Computed values

Task: estimate the transition-state theory on rev-vdW-DF2 with r²SCAN+rVV10's prefactor result for Pd/TaC(100) (single adatom, bare surface) (remark: the same calculation in r2SCAN+rVV10 missed its lab check on barriers).
Answer: hop frequency per pathway in the easiest direction at 25 °C 420000 s⁻¹, hop frequency per pathway in the easiest direction at 100 °C 6.7e+06 s⁻¹, hop frequency per pathway in the easiest direction at 250 °C 1.6e+08 s⁻¹ and hop frequency per pathway in the easiest direction at 400 °C 9.3e+08 s⁻¹

Task: estimate the HSE06 result for a Pt interstitial in ordered In0.25Al0.75P (P-43m) (ordered alloy, chemical potentials referenced to the elemental phases) (remark: a lower state may be missing; a hybrid suits this metal reservoir poorly; not checked against measurements).
Answer: defect formation energy E^f for a mid-gap Fermi level 1.10 eV, q minimizing the formation energy E_f(q) at E_F = E_g/2 above the VBM 0.00 e, defect formation energy at the valence band maximum (q = +2) 0.39 eV, defect formation energy at the valence band maximum (q = +1) 0.47 eV and defect formation energy at the valence band maximum (q = 0) 1.10 eV

Q: What does HSE06 give for a near-interface V_O–H defect in the m-HfO2(001)/a-SiO2 stack (2.5 Å from interface 1 in m-HfO2) (remark: one site in one model; not checked against measurements)?
A: The energy required to remove the H atom to a free neutral atom at fixed defect charge 0 is 2.39 eV.

Q: What does r²SCAN ΔSCF on r²SCAN+rVV10 geometries give for an F atom (bonded to Ta) of intact adsorbed TaF5 on low-cristobalite SiO2 (101) facet carrying trimethylsilyloxy groups at 2.4/nm² and OH at 2.4/nm² (θ = 0.61 nm⁻²) (remark: its lab check passed, but had no case like this; one of several forms of this termination)?
A: The E_B(F 1s) (adsorbate-free surface E_vac = 0, calibrated to one experimental line) is 691.52 eV.

Q: What does HSE06 give for substitutional N at the O site in amorphous InGaZnO4 (O site originally coordinated by two Ga (1.88, 1.96 Å), Zn (2.08 Å) and In (2.28 Å), E_F at the CBM, referenced to ½N2 and ½O2) (remark: a learned potential made the glass; not checked against measurements, and a related check on crystals missed; one site in one model; includes a lasting rearrangement of the glass)?
A: The energy required to form the defect in charge state +1 is 5.17 eV.

Q: What does harmonic transition-state theory on r²SCAN+rVV10//rev-vdW-DF2 give for HCOOH* → HCO* + OH* over Ir(211) precovered with acetylacetonate at 1.6 nm⁻² (1.82 nm² cell, acac: acetylacetonate) (remark: the same calculation in rev-vdW-DF2 missed its lab check on clean surfaces' barriers; the layer has a lower arrangement that the search missed; counts from the reactant's rearranged layer; the top may be too high, as its layer is in a higher form than the reactant's; the search may have missed a lower arrangement of the layer; any barrier to entering the layer is left out)?
A: The log10 of the reactive sticking coefficient at 300 °C, neglecting site blocking by the layer is -0.2.

Q: What does ωB97M-V//r²SCAN+rVV10 give for the reaction GeH4(g) → GeH3* + H* (dissociative adsorption) at two neighbouring top atoms (bare Si and bare Si) on 4H-SiC(0001), otherwise H-terminated (0.98 nm² surface cell) (remark: not checked against measurements; its electronic state is in doubt)?
A: The reaction energy relative to the separated reactants, product at the best site found is -3.66 eV.

Task: estimate the RPBE//r²SCAN+rVV10 result for the reaction Hf* + 4 F* + H(Me2amd)(g) → Hf vacancy + HfF3(Me2amd)(g) + HF(g) (Me2amd = N,N'-dimethylacetamidinate) at a top Hf atom (originally bonded to 6 F) on (-111) HfF4 (1.78 nm² surface cell) (remark: r2SCAN+rVV10 missed its lab check on which materials etch).
Answer: overall reaction energy, normalised to the number of atoms removed 1.62 eV

Q: What does r²SCAN on HSE06 geometries give for a Na interstitial adjacent to Au on a lattice site in diamond cubic silicon (charge -1, spin 1/2, about C1 symmetry, nucleus: Si with 4 Si at 2.35 to 2.36 Å, 3.83 Å from the atom with the most spin) (remark: the isotropic part lacks core polarization)?
A: The isotropic hyperfine interaction with the ²⁹Si nucleus is -25.1 MHz and the ²⁹Si anisotropic HFCC A_aniso (A∥ = A_iso + 2A_aniso) is -3.66 MHz.

Task: estimate the LAK with a full core hole on r²SCAN geometries result for an O atom (neighbours Ga at 1.90 Å (which has 4 O), Zn at 1.99 Å (5 O), Ga at 2.00 Å (3 O); 2.53 Å from the defect) at an O vacancy (charge 0; the missing O was bonded to 3 Ga; nearest metals Ga at 2.2 Å, Ga at 2.3 Å, Ga at 2.3 Å, Zn at 2.8 Å and Ga at 3.1 Å) in a-In–Ga–Zn–O with cation ratio In:Ga:Zn = 1:4:1 (broadening = 1 eV, energy calibrated to expt. ZnO peak) (remark: not checked against measurements; a learned potential made the glass; includes a lasting rearrangement of the glass).
Answer: O K-edge XANES peak height (absolute cross section, peak 1 of 3) 1.39 Mb, maximum cross-section σ_max of O K-edge absorption peak 2 of 3 0.64 Mb and O K-edge NEXAFS cross section at the 3rd of 3 maxima 0.64 Mb

Task: estimate the DD-r²SCAN + one-dimensional multiphonon theory with HSE06 coupling result for an O vacancy defect adjacent to Hf-site W in monoclinic hafnia (at the O site with 4 Hf neighbors (average distance 2.20 Å), spin moment 1 μB in the +1 charge state and 2 μB in the 0 charge state) (remark: other routes probably dominate; such values missed their lab check badly, and real capture can be far faster).
Answer: direct nonradiative multiphonon electron capture cross section at T = 300 K, initial charge state +1 2.3e-21 cm²

Task: estimate the HSE06 on r²SCAN+rVV10 geometries result for tetragonal P42/nmc HfO2 with Al substituting 12.5% of the cation sites and charge-compensating vacancies on 3.12% of the O sites (lattice-matched to the polar phase's (111) plane under 0% biaxial strain, own minimum-energy orientation, cation disorder from a single Hf28Al4O62 SQS) (remark: not checked against measurements; a more distorted form of the stress-free polar phase is lower; the tetragonal cell is distorted, and is tetragonal only on average).
Answer: highest occupied level relative to that of the polar Pca2_1 film, aligned at the anions -0.01 eV and lowest unoccupied level relative to that of the polar Pca21 film, aligned at the anions 0.39 eV